Simulation summary

Compound, Symmetry, Case, Theory, Remark, Result
VS2, P63/mmc, "sheet, 2 layers", PBE+D3(BJ), -, mean distance to the nearest neighbour 2.343 Å; height between the outermost atoms 8.839 Å; mean spacing of the layers 5.854 Å
GeSe, -, "Al substituting for Ge in a sheet, 25% Al", MS2, doubtful, net spin moment of the cell 0.248 μB; largest spin moment on one atom 0.061 μB
HfSn2GeO8, Immm, -, AM05, -, calculated widest gap near the Fermi level 1.256 eV; calculated gap between filled and empty levels 1.256 eV
NbMoTaVS₈, Pmmm, -, SevenNet-l3i5 (machine-learned potential), -, energy of formation -0.70 eV per atom
ordered GeS₀.₅Se₀.₂₅Te₀.₂₅, Cm, "two-dimensional (2D) nanosheet, 1 layer", rev-vdW-DF2, doubtful, electron affinity 3.80 eV
Mg₂PdZn, P4/mmm, "(110) face, 6.8 Å film", revPBE, doubtful: it includes the strain energy of another functional's geometry, surface energy 0.95 J/m²
fluorite-type PtSn2, Fm-3m, -, DFT (PBEsol), -, density of states within about 0.2 eV of the Fermi level 0.355 states/eV per atom; mean Fermi velocity 8.788 10⁵ m/s
ZnPS₃, C2/m, -, PET-MAD-S 1.6 (machine-learned potential), doubtful: it includes the strain energy of another functional's geometry, energy of formation -0.55 eV per atom